Relaxed structures from a DFT study of these cases, among others:
- the reaction 1/2 N2(g) → N(surface) on initially bare Ag(111), after adsorbing 1.2 N per nm²
- the reaction N(g) → N(surface) on initially bare Ag(111), after adsorbing 1.2 N per nm²
- the reaction NH3(g) → N(surface) + 3/2 H2(g) on initially bare Ag(111), after adsorbing 1.2 N per nm²
- the removal of one surface atom as Ag(g) on initially bare Ag(111), after adsorbing 1.2 N per nm²
- the removal of one surface atom as Ag(g) on bare Ag(111)
- the reaction 1/2 N2(g) → N(surface) on initially bare Ag(111), after adsorbing 3.5 N per nm²
- the reaction N(g) → N(surface) on initially bare Ag(111), after adsorbing 3.5 N per nm²
- the reaction NH3(g) → N(surface) + 3/2 H2(g) on initially bare Ag(111), after adsorbing 3.5 N per nm²

They can include metastable forms and reference structures, such as a clean host or a free molecule. Learned potentials proposed many of the starting structures, and made any amorphous part.

The surface at one coverage (Ag60N, net moment 0.4 μB), relaxed in r2SCAN+rVV10 with the first 24 atoms held:
61
Lattice="9.9855 0 0 -4.9928 8.6477 0 0 0 29" pbc="T T F"
Ag 3.329 0 2
Ag 8.321 0 2
Ag 0.832 1.441 2
Ag 5.825 1.441 2
Ag -1.664 2.883 2
Ag 3.329 2.883 2
Ag 0.832 4.324 2
Ag 5.825 4.324 2
Ag -1.664 5.765 2
Ag 3.329 5.765 2
Ag -4.161 7.206 2
Ag 0.832 7.206 2
Ag 1.664 0 4.354
Ag 6.657 0 4.354
Ag -0.832 1.441 4.354
Ag 4.161 1.441 4.354
Ag 1.664 2.883 4.354
Ag 6.657 2.883 4.354
Ag -0.832 4.324 4.354
Ag 4.161 4.324 4.354
Ag -3.329 5.765 4.354
Ag 1.664 5.765 4.354
Ag -0.832 7.206 4.354
Ag 4.161 7.206 4.354
Ag 2.493 1.435 6.7
Ag 7.486 1.43 6.7
Ag -0.002 2.874 6.7
Ag 4.987 2.879 6.703
Ag 2.495 4.317 6.703
Ag 7.48 4.318 6.701
Ag -0.009 5.757 6.7
Ag 4.987 5.756 6.702
Ag -2.505 7.195 6.7
Ag 2.495 7.196 6.701
Ag -0.007 8.641 6.7
Ag 4.987 8.635 6.7
Ag 0.815 1.411 9.035
Ag 5.807 1.435 9.035
Ag 8.303 2.877 9.034
Ag 0.835 4.306 9.035
Ag 0.835 7.188 9.034
Ag -1.682 8.618 9.035
Ag 3.317 2.862 9.055
Ag 5.807 4.316 9.066
Ag -1.676 5.747 9.056
Ag 3.331 5.746 9.066
Ag 5.807 7.177 9.064
Ag 3.318 8.629 9.056
Ag 6.626 0.014 11.378
Ag 4.132 1.385 11.38
Ag 9.123 1.457 11.378
Ag 1.629 2.83 11.38
Ag 6.645 2.864 11.383
Ag 4.087 4.198 11.445
Ag -0.805 4.304 11.378
Ag -3.223 5.748 11.446
Ag 1.654 5.746 11.383
Ag -0.804 7.189 11.378
Ag 4.092 7.291 11.446
Ag -3.34 8.629 11.384
N 4.978 5.741 12.497

The surface at one coverage (Ag60N3, net moment 0.4 μB), relaxed in r2SCAN+rVV10 with the first 24 atoms held:
63
Lattice="9.9855 0 0 -4.9928 8.6477 0 0 0 29" pbc="T T F"
Ag 3.329 0 2
Ag 8.321 0 2
Ag 0.832 1.441 2
Ag 5.825 1.441 2
Ag -1.664 2.883 2
Ag 3.329 2.883 2
Ag 0.832 4.324 2
Ag 5.825 4.324 2
Ag -1.664 5.765 2
Ag 3.329 5.765 2
Ag -4.161 7.206 2
Ag 0.832 7.206 2
Ag 1.664 0 4.354
Ag 6.657 0 4.354
Ag -0.832 1.441 4.354
Ag 4.161 1.441 4.354
Ag 1.664 2.883 4.354
Ag 6.657 2.883 4.354
Ag -0.832 4.324 4.354
Ag 4.161 4.324 4.354
Ag -3.329 5.765 4.354
Ag 1.664 5.765 4.354
Ag -0.832 7.206 4.354
Ag 4.161 7.206 4.354
Ag 4.995 0.012 6.678
Ag 2.488 1.435 6.672
Ag 7.492 1.436 6.725
Ag -0.016 2.876 6.706
Ag 4.995 2.897 6.723
Ag 2.481 4.329 6.673
Ag 7.477 4.311 6.744
Ag 4.999 5.75 6.728
Ag 0.007 5.773 6.689
Ag -2.494 7.19 6.704
Ag 2.5 7.209 6.688
Ag 4.989 8.622 6.691
Ag 3.352 0.019 8.993
Ag 0.809 1.379 9
Ag 3.262 2.9 8.987
Ag 0.798 4.307 9.028
Ag -1.625 5.751 9.006
Ag 3.293 5.764 9.014
Ag 0.856 7.297 9.018
Ag 5.814 1.492 9.059
Ag 8.308 2.834 9.108
Ag -4.131 7.16 9.073
Ag 3.335 8.59 9.074
Ag 5.82 4.311 9.191
N -0.724 5.547 11.069
Ag 1.482 2.818 11.327
Ag 1.503 5.862 11.334
Ag -3.207 8.61 11.345
Ag 9.341 1.04 11.428
Ag 4.092 1.603 11.352
Ag 3.715 4.296 11.375
Ag 4.271 6.991 11.441
Ag 6.691 0.304 11.464
Ag -0.662 7.619 11.472
Ag -2.877 5.845 11.575
Ag -1.149 3.664 11.807
Ag 6.146 3.288 12.172
N 5.268 5.263 12.346
N 7.741 1.954 12.413

The surface at one coverage (Ag60N4), relaxed in r2SCAN+rVV10 with the first 24 atoms held:
64
Lattice="9.9855 0 0 -4.9928 8.6477 0 0 0 29" pbc="T T F"
Ag 3.329 0 2
Ag 8.321 0 2
Ag 0.832 1.441 2
Ag 5.825 1.441 2
Ag -1.664 2.883 2
Ag 3.329 2.883 2
Ag 0.832 4.324 2
Ag 5.825 4.324 2
Ag -1.664 5.765 2
Ag 3.329 5.765 2
Ag -4.161 7.206 2
Ag 0.832 7.206 2
Ag 1.664 0 4.354
Ag 6.657 0 4.354
Ag -0.832 1.441 4.354
Ag 4.161 1.441 4.354
Ag 1.664 2.883 4.354
Ag 6.657 2.883 4.354
Ag -0.832 4.324 4.354
Ag 4.161 4.324 4.354
Ag -3.329 5.765 4.354
Ag 1.664 5.765 4.354
Ag -0.832 7.206 4.354
Ag 4.161 7.206 4.354
Ag 2.508 1.429 6.742
Ag 7.501 1.448 6.695
Ag -0.016 2.895 6.734
Ag 4.963 2.905 6.673
Ag 2.495 4.299 6.713
Ag 7.488 4.294 6.689
Ag 0.028 5.756 6.666
Ag 4.998 5.774 6.694
Ag -2.5 7.227 6.712
Ag 2.494 7.203 6.689
Ag -0.024 8.622 6.715
Ag 4.975 8.633 6.684
Ag 5.773 1.509 8.908
Ag -1.597 5.726 8.9
Ag 0.751 1.382 8.973
Ag 5.817 4.354 9.041
Ag 3.376 5.745 9.017
Ag 0.858 7.206 9.027
Ag 3.309 2.862 9.145
Ag 0.865 4.275 9.07
Ag 5.786 7.213 9.073
Ag 3.268 8.633 9.065
Ag 8.262 2.845 9.189
Ag -1.699 8.641 9.173
N 1.027 5.601 11.008
Ag -2.935 5.815 11.205
Ag 6.093 0.551 11.376
N -1.776 8.619 11.398
Ag 1.213 2.287 11.465
Ag -0.749 4.144 11.458
Ag -0.467 7.012 11.489
Ag 2.63 7.081 11.464
Ag 8.706 1.259 11.603
Ag 6.518 3.214 11.551
Ag 2.74 4.423 11.565
Ag -3.781 8.285 11.786
Ag 3.871 1.867 11.917
N 4.589 3.754 12.337
N 4.298 7.945 12.403
Ag 4.791 5.858 12.622

The surface at one coverage (Ag60N6), relaxed in r2SCAN+rVV10 with the first 24 atoms held:
66
Lattice="9.9855 0 0 -4.9928 8.6477 0 0 0 29" pbc="T T F"
Ag 3.329 0 2
Ag 8.321 0 2
Ag 0.832 1.441 2
Ag 5.825 1.441 2
Ag -1.664 2.883 2
Ag 3.329 2.883 2
Ag 0.832 4.324 2
Ag 5.825 4.324 2
Ag -1.664 5.765 2
Ag 3.329 5.765 2
Ag -4.161 7.206 2
Ag 0.832 7.206 2
Ag 1.664 0 4.354
Ag 6.657 0 4.354
Ag -0.832 1.441 4.354
Ag 4.161 1.441 4.354
Ag 1.664 2.883 4.354
Ag 6.657 2.883 4.354
Ag -0.832 4.324 4.354
Ag 4.161 4.324 4.354
Ag -3.329 5.765 4.354
Ag 1.664 5.765 4.354
Ag -0.832 7.206 4.354
Ag 4.161 7.206 4.354
Ag 4.998 0.008 6.698
Ag 2.496 1.44 6.697
Ag 7.476 1.439 6.698
Ag 0.005 2.891 6.698
Ag 4.997 2.87 6.698
Ag 2.483 4.321 6.698
Ag 7.488 4.322 6.697
Ag 0.004 5.752 6.698
Ag 4.998 5.774 6.698
Ag -2.51 7.204 6.698
Ag 2.495 7.205 6.697
Ag 4.997 8.635 6.698
Ag 3.295 0.05 9.017
Ag 0.892 1.437 9.017
Ag 3.296 2.825 9.019
Ag 8.287 2.932 9.017
Ag 5.885 4.319 9.017
Ag -1.697 5.708 9.019
Ag 3.295 5.815 9.017
Ag 0.892 7.202 9.017
Ag 3.296 8.59 9.019
Ag 5.822 1.436 9.136
Ag 0.829 4.319 9.136
Ag 5.822 7.201 9.136
N 9.153 1.44 10.408
N 4.16 4.322 10.408
N -0.833 7.205 10.408
Ag 2.495 1.438 11.51
Ag 7.487 4.321 11.51
Ag 2.495 7.204 11.51
Ag 5.006 0.023 11.664
Ag 7.46 1.439 11.665
Ag 0.013 2.905 11.664
Ag 5.005 2.856 11.665
Ag 2.467 4.322 11.665
Ag 0.013 5.739 11.665
Ag 5.006 5.788 11.664
Ag -2.526 7.204 11.665
Ag 5.006 8.621 11.665
N 5.824 1.44 12.853
N 0.831 4.322 12.854
N 5.824 7.205 12.854

The surface at one coverage (Ag60N9), relaxed in r2SCAN+rVV10 with the first 24 atoms held:
69
Lattice="9.9855 0 0 -4.9928 8.6477 0 0 0 29" pbc="T T F"
Ag 3.329 0 2
Ag 8.321 0 2
Ag 0.832 1.441 2
Ag 5.825 1.441 2
Ag -1.664 2.883 2
Ag 3.329 2.883 2
Ag 0.832 4.324 2
Ag 5.825 4.324 2
Ag -1.664 5.765 2
Ag 3.329 5.765 2
Ag -4.161 7.206 2
Ag 0.832 7.206 2
Ag 1.664 0 4.354
Ag 6.657 0 4.354
Ag -0.832 1.441 4.354
Ag 4.161 1.441 4.354
Ag 1.664 2.883 4.354
Ag 6.657 2.883 4.354
Ag -0.832 4.324 4.354
Ag 4.161 4.324 4.354
Ag -3.329 5.765 4.354
Ag 1.664 5.765 4.354
Ag -0.832 7.206 4.354
Ag 4.161 7.206 4.354
Ag 7.45 1.373 6.685
Ag 2.458 1.501 6.684
Ag 0.071 2.879 6.685
Ag 4.991 2.879 6.749
Ag 2.457 4.256 6.685
Ag 7.45 4.384 6.684
Ag -0.002 5.762 6.749
Ag 5.064 5.761 6.685
Ag -2.535 7.138 6.685
Ag 2.458 7.266 6.684
Ag 0.071 8.644 6.684
Ag 4.991 8.644 6.749
N 8.319 2.879 8.082
N 3.326 5.761 8.082
N -1.667 8.644 8.082
Ag 4.164 1.448 9.336
Ag 9.156 1.429 9.337
Ag 1.662 2.879 9.284
Ag 6.644 2.879 9.337
Ag -0.829 4.33 9.336
Ag 4.164 4.311 9.337
Ag 1.652 5.762 9.337
Ag 6.655 5.762 9.283
Ag -0.829 7.194 9.337
Ag 4.164 7.213 9.336
Ag -3.341 8.644 9.337
Ag 1.662 8.645 9.28
N 4.99 2.879 10.667
N -0.002 5.762 10.667
N 4.99 8.644 10.667
Ag 8.318 2.877 11.879
Ag 3.325 5.76 11.878
Ag -1.667 8.643 11.879
Ag 5.838 1.408 11.967
Ag 0.846 1.465 11.97
Ag 3.293 2.877 11.968
Ag 0.845 4.291 11.967
Ag 5.838 4.347 11.97
Ag -1.699 5.76 11.968
Ag 0.846 7.23 11.971
Ag 5.838 7.173 11.967
Ag 3.293 8.643 11.968
N 1.662 2.879 13.167
N 6.655 5.761 13.167
N 1.662 8.644 13.167

The surface at one coverage (Ag60N12), relaxed in r2SCAN+rVV10 with the first 24 atoms held:
72
Lattice="9.9855 0 0 -4.9928 8.6477 0 0 0 29" pbc="T T F"
Ag 3.329 0 2
Ag 8.321 0 2
Ag 0.832 1.441 2
Ag 5.825 1.441 2
Ag -1.664 2.883 2
Ag 3.329 2.883 2
Ag 0.832 4.324 2
Ag 5.825 4.324 2
Ag -1.664 5.765 2
Ag 3.329 5.765 2
Ag -4.161 7.206 2
Ag 0.832 7.206 2
Ag 1.664 0 4.354
Ag 6.657 0 4.354
Ag -0.832 1.441 4.354
Ag 4.161 1.441 4.354
Ag 1.664 2.883 4.354
Ag 6.657 2.883 4.354
Ag -0.832 4.324 4.354
Ag 4.161 4.324 4.354
Ag -3.329 5.765 4.354
Ag 1.664 5.765 4.354
Ag -0.832 7.206 4.354
Ag 4.161 7.206 4.354
N 8.357 0.009 5.849
N -1.674 5.8 5.849
Ag 2.528 1.496 6.672
Ag 4.993 2.825 6.657
Ag 2.446 4.296 6.657
Ag 5 0.024 6.788
Ag 0.017 2.901 6.789
Ag 4.98 5.744 6.806
Ag 0.035 0.02 7.118
Ag 7.531 1.452 7.136
Ag -2.485 4.321 7.067
Ag -0.012 5.807 7.136
Ag -2.496 7.247 7.117
Ag 2.488 7.215 7.067
N 4.073 4.172 8.175
N 1.747 0.143 8.366
N 6.765 2.915 8.429
N 1.638 5.875 8.429
Ag 3.397 0.119 9.673
Ag 5.881 1.528 9.709
Ag 0.901 1.56 9.674
Ag -1.558 2.961 9.691
Ag 0.879 4.415 9.708
Ag 5.955 4.448 9.696
Ag 3.372 5.94 9.696
Ag -4.093 7.324 9.68
Ag 0.847 7.337 9.691
Ag 8.376 0.112 9.868
Ag 3.392 2.992 9.904
Ag -1.594 5.868 9.868
N 5.027 0.121 11.046
N 0.088 2.973 11.046
N 5.077 5.91 11.029
Ag 1.737 0.125 12.238
Ag 6.727 3.011 12.233
Ag 1.741 5.89 12.233
Ag 6.735 0.12 12.363
Ag -0.783 1.537 12.378
Ag 4.211 1.603 12.356
Ag 1.779 3.006 12.356
Ag -0.766 4.452 12.363
Ag 4.234 4.451 12.356
Ag -3.226 5.905 12.362
Ag -0.774 7.296 12.378
Ag 4.231 7.364 12.362
N 8.369 0.12 13.563
N 3.417 3.035 13.554
N -1.584 5.866 13.563
